Calculations on orthorhombic KPd2F5 (Pnma, no. 62) with r²SCAN yield a ΔE_hull of 8 meV/atom.

With r2SCAN + SOC, we obtain for tetragonal Co2Rh9Zn (P4/mmm, no. 123) a magnetocrystalline anisotropy K of -0.20 MJ/m³ and a magnetic anisotropy ΔE of -0.099 meV per magnetic atom.

Calculations on monoclinic Tl3Mg2NpSe6 (C2/m, no. 12) with r2SCAN+rVV10 yield a Bader partial charge averaged over Tl sites of 0.56 e, a Bader partial charge averaged over Mg sites of 1.68 e, a Bader partial charge averaged over Np sites of 1.87 e and a Bader partial charge averaged over Se sites of -1.15 e.

With r²SCAN, we obtain for Co7Ni2Ir (C2/m) an EFG asymmetry parameter η at the Ni site of 0.03, a Vzz(Ir) of -9.23 ×10²¹ V/m² and an EFG asymmetry parameter η at the Ir site of 0.41.